Calculated properties

| Compound | Symmetry | System | Theory | Calculated electronic band gap [eV] |
|---|---|---|---|---|
| Al2SbAs | P-4m2 | 3 + 3 superlattice | r2SCAN | 1.22 |
| AuCsF4Rb2 | Imm2 | - | HSE06 | 2.74 |
| PdIn6 | P4/mmm | - | HISS+SOC | 0.00 |
| Mg3Zn2Te5 | I-4m2 | - | M05-2X | 4.83 |